Computed values

Q: What does LAK on r2SCAN geometries give for an O atom (bonded to 2 In and 1 Zn; 3.17 Å from the defect) at an O vacancy (charge 0; the missing O was bonded to 1 In, 1 Ga and 1 Zn; nearest metals In at 1.4 Å, Ga at 1.4 Å, Zn at 2.6 Å, Zn at 3.4 Å and Zn at 3.5 Å) in low-density a-InGaZnO<sub>4</sub> (ρ = 5.24 g/cm³) (remark: such values missed their lab check; a learned potential made the glass; the sign means little, as η is near 1)?
A: The quadrupole coupling C_Q of ¹⁷O is 5.02 MHz.

Task: estimate the HSE06 on r2SCAN geometries result for an O atom (bonded to 1 In, 1 Ga and 2 Zn; 3.71 Å from the defect) at interstitial H (charge +1; as a hydroxyl; nearest metals Zn at 2.4 Å, Zn at 2.6 Å, In at 2.7 Å, In at 2.7 Å and In at 2.8 Å) in In-Ga-Zn oxide (amorphous, 2:2:1 metal atomic ratio) (remark: such values missed their lab check; a learned potential made the glass).
Answer: quadrupole coupling C_Q of ¹⁷O -3.26 MHz

Task: estimate the r2SCAN meta-GGA result for an O atom (bonded to 1 In, 1 Ga and 2 Zn; 2.72 Å from the defect) at an O vacancy holding one H (charge -1; as H on metal; the missing O was bonded to 1 In, 1 Ga and 1 Zn; nearest metals Ga at 1.8 Å, Zn at 2.0 Å, In at 2.5 Å, Zn at 3.0 Å and Zn at 3.3 Å) in In-Ga-Zn oxide (amorphous, 2:1:2 metal atomic ratio) (remark: such values missed their lab check; a learned potential made the glass; it may ionize in a larger cell; metals trap two of the electrons, and in HSE06 such forms are almost never as stable as charge +1; includes a lasting rearrangement of the glass).
Answer: quadrupole coupling C_Q of ¹⁷O -2.88 MHz and field-gradient asymmetry η 0.50

Q: What does HSE06 on r2SCAN geometries give for an O atom (bonded to 4 In; 3.28 Å from the defect) at interstitial H (charge +1; as a hydroxyl; nearest metals In at 2.6 Å, Zn at 2.6 Å, In at 2.7 Å, In at 3.1 Å and In at 3.2 Å) in amorphous In-Zn oxide (In:Zn = 2:1) (remark: such values missed their lab check; a learned potential made the glass; includes a lasting rearrangement of the glass)?
A: The quadrupole coupling C_Q of ¹⁷O is -3.21 MHz.

Q: What does r2SCAN meta-GGA give for an O atom (bonded to 2 In, 1 Ga and 1 Zn at 1.92 to 2.38 Å) in amorphous In-Ga-Zn oxide (In:Ga:Zn = 4:2:3) (defect-free, quenched sample 6) (remark: such values missed their lab check; a learned potential made the glass)?
A: The quadrupole coupling C_Q of ¹⁷O is 4.30 MHz and the field-gradient asymmetry η is 0.15.

Task: estimate the LAK on r2SCAN geometries result for an O atom (bonded to 1 In and 2 Ga at 1.92 to 2.09 Å) in a-In-Ga-O (cation ratio In:Ga = 1:2) (pristine structure from quench run 1) (remark: such values missed their lab check; a learned potential made the glass).
Answer: quadrupole coupling C_Q of ¹⁷O 3.54 MHz

Task: estimate the r2SCAN with semicore states result for an O atom (bonded to 2 In and 1 Ga at 1.82 to 2.21 Å) in amorphous In-Ga-Zn oxide (In:Ga:Zn = 3:1:1) (defect-free, quenched sample 4) (remark: such values missed their lab check; a learned potential made the glass; the sign means little, as η is near 1).
Answer: quadrupole coupling C_Q of ¹⁷O -2.85 MHz

Task: estimate the LAK on r2SCAN geometries result for an O atom (bonded to 1 In and 2 Ga; 3.53 Å from the defect) at an O vacancy (charge +2; the missing O was bonded to 1 In and 2 Ga; nearest metals Ga at 1.7 Å, Ga at 2.1 Å, In at 2.8 Å, Zn at 3.0 Å and Ga at 3.4 Å) in In-Ga-Zn oxide (amorphous, 1:4:1 metal atomic ratio) (remark: such values missed their lab check; a learned potential made the glass).
Answer: quadrupole coupling C_Q of ¹⁷O 3.92 MHz